First-principles data

clean (110) surface of molybdenum, Br atom (bonded to Ti, and to 3 Mo of the surface; one of 2 alike) of intact adsorbed TiBr4, 0.89 nm⁻² coverage by r2SCAN+rVV10 (remark: partly dissociated, with a bond stretched by over 18%; at best metastable, as a reacted form is lower) -> bond length Br-Ti 2.90 Å, shortest bond length Br-Mo (to the surface) 2.69 Å, longest bond length Br-Mo (to the surface) 2.84 Å, height above the adsorbate-free surface's top heavy atom 2.2 Å